Crystal, Space group, Case, Functional, Remark, Result
hexagonal Co2Cu3Mo, P-6m2, -, GGA-PBEsol, -, formation energy from the elements 0.27 eV per atom
orthorhombic Sn3Mg4, Immm, -, PET-OMAD-S (machine-learned potential), -, average volume per atom 22.8 Å³ per atom
tetragonal Fe2CaC2, I4/mmm, under 2 GPa, MS2, -, N(E) within ~0.2 eV of EF 0.513 states/eV per atom
rhombohedral HfLu2SrO6, R-3, "(0001) biaxial strain, ε = -1%", r²SCAN, -, me* 0.46 m_0
orthorhombic BiScO4, Cmmm, under 6 GPa, GGA-PBEsol, -, me* 0.23 m_0
PbRuO3, P21/m, at 6 GPa, r2SCANh, -, calculated direct band gap 1.059 eV
cubic SnHf3, Pm-3m, -, r²SCAN, -, ρ 12.67 g/cm^3; average nearest-neighbor distance 3.118 angstrom; a-axis length 4.410 angstrom; mean distance d_avg of the 12 nearest atoms from the Hf site 3.118 angstrom
rhombohedral InMnAsSe, R3m, -, HSE, not the ground state, net magnetization 1.25 μB per atom
tetragonal MnCrV2, P4/mmm, -, DFT-LDA, -, c13 149.0 GPa; c33 522.2 GPa; c44 79.77 GPa; Poisson's ratio from the Hill-averaged bulk and shear moduli 0.319; longitudinal wave velocity of the polycrystalline aggregate 7.445 km s⁻¹; polycrystalline shear wave velocity 3.838 km s⁻¹
Ag3TlTiS4, P-43m, -, r²SCAN, -, mh* (harmonic average over directions) 0.743 m_0; arithmetic mean of the Voigt and Reuss shear moduli 4.70 GPa; VRH Young's modulus 13.55 GPa; c11 59.25 GPa; c12 27.46 GPa
monoclinic ordered In0.8Al0.2P0.4Sb0.6, C2, -, PET-OMat-S (machine-learned potential), -, average volume per atom 24.5 Å³ per atom
monoclinic NiCu4Si2S7, C2, -, GGA-PBEsol, -, net magnetization 0.09 μB per atom